Simulation summary

[rev-vdW-DF2] CH₃CHI adsorbed on the Ir(111) surface with 1.9 preadsorbed Cp ligands per nm², slab cell with a surface area of 1.61 nm² (remark: the layer has a lower arrangement that the search missed): shortest bond from adsorbate C to surface Ir = 2.04 Å, shortest bond from adsorbate I to surface Ir = 2.73 Å, C-H bond length within the adsorbate = 1.10 Å, C-C bond length within the adsorbate = 1.51 Å, C-I bond length within the adsorbate = 2.31 Å